Simulation summary

At the r2SCAN on HSE06 geometries level, a defect pair of a lanthanum-on-zirconium substitution and a nitrogen-on-oxygen substitution in monoclinic ZrO₂ (charge -1, spin 1/2, on the O site with 4 Zr at a mean 2.21 Å, about C1 symmetry, nucleus: Zr with 6 O at 2.05 to 2.36 Å and 1 N at 2.19 Å, 2.19 Å from the atom with the most spin) (remark: this charge is never the stable one; the isotropic part is numerically unsure by about 3 MHz; the isotropic part lacks core polarization; in a test radical the isotropic part was over 25% off the all-electron value) shows an isotropic ⁹¹Zr hyperfine coupling a of 12.2 MHz. At the DD-PBE0 on HSE06 geometries level, a platinum-on-hafnium substitution in HfZrO₄ in Pc (polar orthorhombic phase, Hf and Zr in alternate (001) planes, charge -3, spin 1/2, about C1 symmetry, nucleus: Zr with 7 O at 2.02 to 2.33 Å and 1 Pt at 2.77 Å, 2.77 Å from the atom with the most spin) (remark: hardly checked against measurements for such a metal; this charge is never the stable one; the isotropic part is numerically unsure by about 3 MHz; the isotropic part lacks core polarization) shows an isotropic ⁹¹Zr hyperfine coupling a of 2.96 MHz.